{"formula": "Σ33 [11-2] symmetrical tilt boundary on the (714) plane in b.c.c. molybdenum", "xc": "PBEsol", "remark": "the same calculation in r2SCAN missed its lab check", "grain boundary energy [J/m²]": 2.192}
{"formula": "Σ27 (115)[1-10] symmetric tilt grain boundary in CsCl-type RhAl", "xc": "RPBE", "remark": "not checked against measurements", "grain boundary energy [J/m²]": 1.231}
{"formula": "the Σ57 (445)[1-10] symmetric tilt grain boundary in CsCl-type RuAl", "xc": "PBEsol", "remark": "not checked against measurements", "grain boundary energy [J/m²]": 1.632}
{"formula": "Σ7 (321)[-111] symmetric tilt grain boundary in rock-salt MgO", "xc": "HSE06", "remark": "not checked against measurements", "grain boundary energy [J/m²]": 2.525}